DFT results

According to r²SCAN, Ni on an Al site at the Σ9 (221)[1-10] symmetric tilt grain boundary of CsCl-structured NiAl (in place of an aluminum atom 1.7 Å from the boundary plane, one antisite atom per 0.74 nm²) (remark: not checked against measurements) has an impurity segregation energy with respect to a substitutional lattice site in bulk NiAl (negative if bound) of -0.16 eV.